Calculated properties

the aqueous oxidation of the Si-Si bond of Si(SiH3)2(OH)-SiH3 (a cluster model of silicon) by H2O2, 4 further explicit waters, etchant at 1 mol/L, multistep oxidation by PBE0-D3(BJ)/SMD//B3LYP-D4 (remark: this method missed its lab check; the change with temperature is unreliable) -> log10 of the per-bond transition state theory rate in s⁻¹ at 80 °C in 1 M etchant -0.8
non-crystalline In-Ga oxide of metal composition In:Ga = 1:5, Ga atom (bonded to 4 O; 2.25 Å from the defect) at interstitial H (charge +1; as a hydroxyl; nearest metals Ga at 2.3 Å, Ga at 2.5 Å, Ga at 2.5 Å, Ga at 2.7 Å and Ga at 3.2 Å) by DFT-r2SCAN (remark: not checked against measurements; a learned potential made the glass; without the cell's charged background, about 0.2 eV higher per unit of positive charge; with the core hole its sign may differ) -> Ga 1s XPS binding energy shift (initial-state approximation) referenced to the mean of all Ga sites in the defect-free film -0.04 eV, initial-state gallium 1s core-electron binding energy minus that of the same atom without the defect 0.12 eV
substitutional Au on the Ti site in amorphous Ti47N33O20, averaged over sites by DFT-r2SCAN (remark: not checked against measurements; a learned potential made the glass; some hops differ from the host atom's; some hops don't start from their lowest state; only 2 sites gave a value; sites were chosen for an easy hop of the host's atom) -> attractive interaction energy with a neighbouring Ti vacancy (negative if repulsive) 0.38 eV, activation energy of the vacancy hop relative to that of Ti itself (difference in barriers minus vacancy binding) -0.27 eV
alpha-quartz SiO2, gallium–germanium defect pair (Ga_Si–Ge_Si), charge +1, spin 1, about C1 symmetry, nucleus: O with 1 Ge at 1.83 Å and 1 Ga at 1.95 Å, with the most spin by r²SCAN on HSE06 geometries -> nuclear quadrupole coupling constant of ¹⁷O -10.5 MHz, integrated spin magnetization in the atom's Voronoi volume 0.762 electrons
gas-phase dissociative ionization e⁻ + SePhCl → SePh⁺ + Cl + 2 e⁻ by CCSD(T)//ωB97X-D3(BJ) (remark: not checked against measurements) -> thermodynamic threshold energy at 0 K 10.78 eV
the reaction SiH2Cl2* → SiHCl2* + H* on Si-terminated tetragonal WSi2(112) precovered with 4.0 N(CH3)2 per nm², 1.24 nm² cell by harmonic transition-state theory on r²SCAN+rVV10//rev-vdW-DF2 (remark: the same calculation in rev-vdW-DF2 missed its lab check on clean surfaces' barriers; the barrier may be too high, as the path starts above the reactants' lowest state) -> log10(k1/s⁻¹), forward step, T = 200 °C 3.1, log10(k1/s⁻¹), forward step, T = 300 °C 4.5, log10(k1/s⁻¹), forward step, T = 400 °C 5.5, log10 kb (s⁻¹ per site, unit coverages) at 300 °C -0.2, log10 of the reactive sticking probability at 300 °C, assuming no blocking by the layer -8.4
hydroxylated (-111) face of monoclinic-phase HfO2 with singly coordinated OH at 2.3 nm⁻² and bridging OH at 2.3 nm⁻², band of the bend of OH bonded to two Hf (the 4th highest in wavenumber of 4 such; one mode per cell) at the reacting site after the step O-H* + WF6 → O-WF5* + HF, cell covering 1.3 square nanometres by r²SCAN+rVV10 (remark: other bonds also changed, which the equation doesn't show; the product may have lower forms) -> fraction of the band's vibrational character from the assigned motion 78 %
zinc-blende GaAs [F-43m], Ga on As's site next to interstitial Li, in its lowest form at each charge by DD-r²SCAN (remark: the spin is unsure) -> (+/0) thermodynamic transition level above the valence band edge 0.09 eV, rate of change with pressure of ET − EV for the (+1/0) level -18 meV/GPa, d[EC − ε(+1/0)]/dP 132 meV/GPa